First-principles data

Sc2TaNbO8 (No. 3), shear strain of +2.25% between the [010] and [100] directions by DFT (r2SCAN) -> average nearest-neighbor distance 1.948 angstrom, shortest bond length from O to its first coordination sphere 1.873 angstrom, longest O–neighbour distance in the first coordination sphere 2.231 angstrom
Ga4Al2Sb2PN3 (No. 6), uniaxial ε_[001] = +2.4%, ε_⊥ = 0 by DFT (PBEsol) -> average nearest-neighbor distance 2.095 angstrom, shortest bond length from Sb to its first coordination sphere 2.567 angstrom, longest Sb–neighbour distance in the first coordination sphere 2.793 angstrom
ordered Si0.5Sn0.5 (No. 8), (010) plane strained biaxially by +2%, remaining dimensions unchanged by DFT (PBEsol) -> average nearest-neighbor distance 2.547 angstrom, shortest bond length from Si to its first coordination sphere 2.443 angstrom, longest Si–neighbour distance in the first coordination sphere 2.744 angstrom
SbInSe2Te, 2D sheet by DFT (PBEsol) -> average nearest-neighbor distance 2.830 angstrom, vertical height h between the lowest and highest atoms 6.613 angstrom, a-axis lattice constant 4.081 angstrom, avg. NN distance at the In site (6 neighbors) 2.878 angstrom